Calculated properties

crystal & system & functional & remark & energy relative to the polar Pca21 phase [meV per formula unit] \\
\hline
tetragonal (P42/nmc) phase of HfO2 doped with Pr on 6.25% of cation sites, with 1.56% of the O sites vacant for charge compensation & stress-free, one quasi-random Hf30Pr2O63 cell & r2SCAN+rVV10 & this method missed its lab check; the tetragonal cell is distorted, and is tetragonal only on average & 33.8 \\